tetragonal HfTiNbGe [P4mm], lattice fixed to that of HfTiNbSn | PBEsol | lowest ω_opt(Γ) (< 0 if imaginary): 109.6 1/cm
hexagonal CSi3 [P-6m2] | GFN1-xTB (tight binding) | lowest ω_opt(Γ) (< 0 if imaginary): 86.21 1/cm
monoclinic Zr4CN2O [P2/m] | PBEsol | lowest ω_opt(Γ) (< 0 if imaginary): 166.6 1/cm | electron-phonon mass enhancement parameter λ: 0.516 | mean free path of electrons at 300 K: 6.608 nm
rhombohedral Na8SF6 [R-3], lattice fixed to that of Ag8SF6 | PET-MAD-S 1.6 (machine-learned potential) | lowest ω_opt(Γ) (< 0 if imaginary): 43.21 1/cm
tetragonal CsRbLi2Te2 [P4mm], lattice fixed to that of CsRbLi2Se2 | SG4 | lowest ω_opt(Γ) (< 0 if imaginary): 56.99 1/cm | average ε∞: 5.297 | zero-frequency electronic refractive index (directional average): 2.301 | extraordinary minus ordinary refractive index: -0.106
orthorhombic MgMn3STe3 [Amm2] | PBEsol (remark: not the ground state) | lowest ω_opt(Γ) (< 0 if imaginary): 31.51 1/cm
tetragonal Y2AgCu3 [P4mm] | PET-OMat-S (machine-learned potential) | lowest ω_opt(Γ) (< 0 if imaginary): 54.56 1/cm
tetragonal MoZn2Al [P4/mmm] | PET-OMAD-S (machine-learned potential) | lowest ω_opt(Γ) (< 0 if imaginary): 170.6 1/cm
Hf2Ti2Al3 [P6/mmm] | HSE06 | lowest ω_opt(Γ) (< 0 if imaginary): 116.4 1/cm
tetragonal LaAgSi [I4_1md] | r2SCAN | lowest ω_opt(Γ) (< 0 if imaginary): 70.41 1/cm
monoclinic Ge2BiSbSe5 [Cm], uniaxial [100] strain of +1% | r2SCAN | lowest ω_opt(Γ) (< 0 if imaginary): -77.28 1/cm
cubic MgPtNiAl [F-43m] | EAM (force field) | lowest ω_opt(Γ) (< 0 if imaginary): 116.6 1/cm
triclinic Ag2Al2Se2TeS [P1], at 4 GPa | PBEsol | lowest ω_opt(Γ) (< 0 if imaginary): 25.17 1/cm | average ε∞: 7.934 | zero-frequency electronic refractive index (directional average): 2.817
SnGe4 [Imma], +2.4% biaxial strain in the (100) plane, other dimensions held | PBEsol | lowest ω_opt(Γ) (< 0 if imaginary): 46.69 1/cm
Rb2Li2SnO4 [C2/m] | MACE-MPA-0 (machine-learned potential) | lowest ω_opt(Γ) (< 0 if imaginary): 52.02 1/cm
rhombohedral copper(III) fluoride (CuF3) [R-3c], biaxial ε∥ = -2.4%, (10-10) plane | PBEsol | lowest ω_opt(Γ) (< 0 if imaginary): 97.49 1/cm